cassiterite (tin(IV) oxide), oxygen monovacancy (VO), charge +1, spin 1/2, about C2v symmetry, nucleus: Sn with 6 O at 2.06 to 2.08 Å, 3.76 Å from the atom with the most spin, mean of 2 alike / PBEsol on HSE06 geometries (remark: the isotropic part lacks core polarization) / isotropic ¹¹⁹Sn hyperfine coupling constant A_iso -288 MHz / ¹¹⁹Sn dipolar hyperfine coupling T (A∥ = a_iso + 2T) -0.70 MHz